Calculated properties

We ran r2SCAN+rVV10 on O on N's site beside O on N's site in free-standing monolayer h-BN (remark: the conduction band edge is a weakly bound state; such values missed their lab check) and found that its (2+/+) charge transition level below the CBM is 4.89 eV, its (+/0) charge transition level below the CBM is 3.24 eV and its (0/-) charge transition level below the CBM is 0.30 eV.